Computed values

Formula & Space group & Case & Theory & Remark & Result \\
\hline
Mg2AgF5 & Cmcm & +2% biaxial strain in the (001) plane & PBEsol & - & volume 13 Å³ per atom \\
monoclinic PtI2Br & C2/c & -2% biaxial strain in the (001) plane & PBEsol & doubtful: it relaxed to a cell whose proportions differ from the given one's by over 8% & energy relative to the unstrained cell 2.662 meV/atom; mean in-plane stress, positive in tension -0.683 GPa \\
TaW2Ge & Ama2 & - & PBEsol & - & volume 16 Å³ per atom \\
orthorhombic Y3Li4Ge4 & Immm & - & PBEsol & - & volume 18 Å³ per atom \\